Compound  Space group  Case  Functional  Remark  Result
Zn16NbSi15O48  P1  -  r²SCAN  -  mass per unit volume 4.33 g/cm³; energy above the convex hull of competing phases 52 meV/atom; energy of cohesion 5.39 eV per atom
ordered BeTe0.75Se0.25  P-4m2  -  r²SCAN  -  mass per unit volume 4.87 g/cm³; energy above the convex hull of competing phases 28 meV/atom; energy of cohesion 3.62 eV per atom
titanium molybdenum carbide (Ti4MoC4)  I4/m  -  PBEsol  -  ΔEf -0.77 eV per atom
Pd4AuB  C2/c  (20-1) surface  r²SCAN  on (20−1), S next to Pd, H to Au and Pd  EFS(H2S dissociation, adjacent fragments, r²SCAN) -1.08 eV
scandium copper gallium phosphide (Sc16Cu32Ga15P)  Im-3m  -  r²SCAN  -  volume 14.4 Å³ per atom
zinc manganese fluoride (ZnMnF6)  R-3  -  r²SCAN  -  calculated E_gap 2.98 eV
Pt2GeBi3  P21  -  r²SCAN  -  mass per unit volume 12.62 g/cm³; energy above the convex hull of competing phases 81 meV/atom; energy of cohesion 3.90 eV per atom; D(EF) 0.54 per eV per atom
hafnium tantalum selenide (HfTaSe)  P4/nmm  (001) facet  r²SCAN  -  energy of hydrogen adsorption with the regularized-restored SCAN (r²SCAN) functional 0.658 eV
cesium magnesium chloride (Cs4Mg3Cl10)  I4/mmm  -  r2SCAN+rVV10  -  volume 27.7 Å³ per atom
YScO2(O2)  Cm  -  r²SCAN  -  net magnetic moment μ 0.00 Bohr magnetons per atom
lanthanum thorium titanium oxide (La24ThTi11O60)  Pm  -  r²SCAN  -  net magnetic moment μ 0.00 Bohr magnetons per atom
HfZr2N4  Pnma  -  HSE06  -  calculated Eg^dir 0.77 eV; calculated energy gap including spin-orbit interaction 0.72 eV
V2SiO5  I41/amd  -  HSE06  -  calculated Eg^dir 3.09 eV; mass per unit volume 3.91 g/cm³; energy above the convex hull of competing phases -15 meV/atom
potassium calcium chloride (K3Ca2Cl7)  I4/mmm  (101) facet  r2SCAN+rVV10  perhaps lowered by a distortion  surface energy γ 0.24 J/m2
ordered GeTe0.25Se0.75(21-31) surface  R3m  -  r2SCAN+rVV10  perhaps lowered by a distortion  surface energy γ 0.40 J/m2
Y-Pd-Cu compound YPdCu  Cmcm  (021) facet  r²SCAN  -  WF 2.94 eV